Calculated properties

La5FePb3 (space group P63/mcm)
functional: r2SCAN + SOC
orbital moments (spins along c, Fe): 0.063 μB
orbital moments (spins along c, Pb): 0.008 μB
orbital moments (spins along a, Fe): 0.059 μB
orbital moments (spins along a, Pb): 0.004 μB

Ca₅Si₂P (space group I4/mcm, no. 140)
functional: r²SCAN
energy above hull: 30 meV/atom
cohesive energy: 3.66 eV/atom

double perovskite Ca₃WO₆, native calcium interstitial, in the growth environment that most promotes this defect
functional: r2SCAN with HSE06 band edges
remark: further charges may be stable
formation energy with Fermi level at valence band top (charge +1): 0.00 eV

Cr₃B₄ (space group Immm, no. 71)
functional: r²SCAN
permittivity at 633 nm (ε1): 0.72

ZnIn₂Se₂S₂ (space group P1, no. 1)
functional: r2SCAN+rVV10
rms displacement along one axis at 0 K (Zn): 0.050 Å
rms displacement along one axis at 0 K (In): 0.042 Å
rms displacement along one axis at 0 K (Se): 0.044 Å
rms displacement along one axis at 0 K (S): 0.053 Å

Mg₃AuAl₃Si₂ (space group P6̄2m, no. 189), 197Au Mössbauer resonance
functional: r²SCAN
quadrupole splitting (Au): -0.25 mm/s
field gradient Vzz (Au): -2.32 ×10²¹ V/m²
field gradient's asymmetry (Au): 0.00

BaIrAgIn₂ (space group P4/mmm, no. 123)
functional: r²SCAN
field gradient Vzz (Ir): -3.10 ×10²¹ V/m²
field gradient's asymmetry (Ir): 0.00

Ni₂PtAu (space group P4/mmm, no. 123), 197Au Mössbauer resonance
functional: r²SCAN
quadrupole splitting (Au): 0.68 mm/s
field gradient Vzz (Au): 6.40 ×10²¹ V/m²
field gradient's asymmetry (Au): 0.00

Rb₂OsBr₆ (space group I4/mmm, no. 139)
functional: r2SCAN+rVV10
field gradient Vzz (Os): 34.9 ×10²¹ V/m²
field gradient's asymmetry (Os): 0.00

Fe₂Pt₃ (space group Fdd2, no. 43)
functional: r2SCAN + SOC
orbital moments (spins along b, Fe): 0.073 μB
orbital moments (spins along a, Fe): 0.081 μB

K₃Tm₃US₈ (space group R3̄m, no. 166)
functional: r2SCAN+rVV10
sizes of spin moments without 4f moments (with spin-orbit coupling, U): 1.77 μB

Nb6Mn5Ru (space group Immm)
functional: r²SCAN
energy above hull: 87 meV/atom